DFT results

1. Bi3SbSe2Te4 (Cm): PBE+D3(BJ) volume 31.0 Å³ per atom
2. InGaAlN3 (P3m1), (11-20) surface, 4.9 Å film: PBE+D3 electron affinity 4.36 eV
3. SiGeN2O (P21): PBE shear modulus (Hill average) 74.67 GPa, Young's modulus (Hill average) 178.7 GPa, energy of mixing from Si2N2O and Ge2N2O in the Cmc21 structure 3.450 meV/atom, Poisson's ratio (Hill average) 0.197, longitudinal speed of sound in a polycrystal 7.364 km/s, transverse speed of sound in a polycrystal 4.525 km/s
4. ZrSe2 (zirconium diselenide) (P21/c), Nb_Zr center, Nb doping level: 25%: LDA (remark: doubtful) net spin moment of the cell 0.285 μB, largest spin moment on one atom 0.170 μB
5. MnFe2 (I4/mmm): MEAM (force field) volume 12.0 Å³ per atom
6. anticotunnite sodium sulfide(001) surface, 4.2 Å thick: HSE06@PBE electron affinity 1.29 eV
7. antifluorite diberyllium boride(111) surface, 15.8 Å thick: RPBE work function 4.05 eV
8. HfSiO4 (I41/amd), Zr substituting for Hf, 1 in 6: LDA (remark: doubtful) substitution energy 0.06 eV
9. Ga2Tl2SeTeS2 (Pma2): PBEsol (remark: doubtful: the gap is so narrow that the bands may be inverted) hole mass (harmonic mean over directions) 0.409 m_e
10. WSSe (P3m1), free-standing 2D crystal, 4L: r2SCAN+D3(BJ) (remark: doubtful) work function 3.42 eV
11. Al4GaSb5 (Imm2), Sb_i[0] center, 30-atom simulation cell, with respect to the elemental phases: SCAN (remark: doubtful: it includes the strain energy of another functional's geometry) formation energy 3.21 eV
12. NiCoSi(110) surface (F-43m), 3.8 Å thick: MACE-MPA-0 (machine-learned potential) surface energy 1.42 J/m²